{"compound": "bare AlN(10-10)", "system": "reaction AsH3(g) → AsH2* + H* (dissociative adsorption; AsH2 goes to the Al atom and H to the N atom) at two top atoms that face each other across a trough (bare Al and bare N), simulation box cross-sectional area: 1.23 nm2", "method": "r²SCAN+rVV10", "TS bond length of the new As-Al bond [Å]": 2.55, "TS bond length of the new H-N bond [Å]": 1.78, "saddle-point distance R(As···H) of the bond broken in the reaction [Å]": 1.57, "lower bound for the imaginary frequency ν‡ at the saddle point [cm^-1]": 522}